PBEsol run on K2AuBr2Cl2 [Cmmm, no. 65], (001) in-plane biaxial strain of -0.5% finished: lowest optical phonon at the zone centre (negative if imaginary) = 48.37 cm⁻¹